formula  symmetry  system  functional  result
Na₂PtCl₆  Fm3̄m, #225  -  GW (G₀W₀@PBE)  calculated smallest direct gap 3.755 eV
alpha-Sr₃P₂O₈  R3̄m, #166  +1.6% biaxial (0001) strain at constant perpendicular cell length  DFT-LDA  hole mass (harmonic mean over directions) 1.922 m_e; energy relative to the unstrained cell 3.955 meV/atom; mean in-plane stress, positive in tension 3.576 GPa
PbSiP₂  P3m1, #156  -  PET-MAD-S 1.6 (machine-learned potential)  lowest optical phonon at the zone centre (negative if imaginary) 67.00 cm⁻¹
Ag₂CuSn  Pmn2₁, #31  -3.6% biaxial (001) strain at constant perpendicular cell length  DFT (PBE)  density of states within about 0.2 eV of the Fermi level 0.251 states/eV per atom; energy relative to the unstrained cell 32.18 meV/atom; mean in-plane stress, positive in tension -8.596 GPa